MoO₂Cl₂(ads) on bare monoclinic-phase HfO₂(001), adsorbed as the whole molecule, 0.95 per square nanometre / r²SCAN+rVV10 (remark: partly dissociated, with a bond stretched by over 18%; the surface is metastable, as it has a lower form; at best metastable, as a reacted form is lower in r2SCAN+rVV10; a bond of the surface opens) / net atoms-in-molecules (Bader) charge on the adsorbate: -0.20 e / adsorption-induced vacuum level shift: 0.86 eV
adsorbed cyclo[CH(SiH₂)CHCHCHCH] on the Si-terminated NbSi₂(101̄2) surface / rev-vdW-DF2 / net QTAIM charge on the adsorbate: -1.55 e / ΔΦ_ads at an area of 1.53 nm² per adsorbate: -0.48 eV / wavenumber of the stiffest harmonic adsorbate mode: 3119 1/cm
ClF3 adsorbed on α-cristobalite SiO2(101) with 4.9 single silanols per nm², coverage 0.61 per nm², intact / r²SCAN+rVV10 (remark: at best metastable, as a reacted form is lower in r2SCAN+rVV10) / net atoms-in-molecules (Bader) charge on the adsorbate: -0.09 e / adsorption-induced vacuum level shift: 0.00 eV
CH₃CHCHC on the Al-terminated (001) surface of θ-phase CuAl₂ / rev-vdW-DF2 / net QTAIM charge on the adsorbate: -2.35 e / ΔΦ_ads at an area of 1.46 nm² per adsorbate: -0.09 eV / wavenumber of the stiffest harmonic adsorbate mode: 2996 1/cm